{"compound": "Nb3Ru", "space_group": "Fm-3m", "method": "PBEsol", "density of states within about 0.2 eV of the Fermi energy [states/eV per atom]": 0.528, "Fermi-surface average of vF [10⁵ m/s]": 5.482, "directionally averaged bare plasma frequency [eV]": 5.923, "direction-averaged ρλ [10⁻¹⁶ Ω m²]": 9.626, "E − E(P4/mmm) [meV per atom]": 3.81}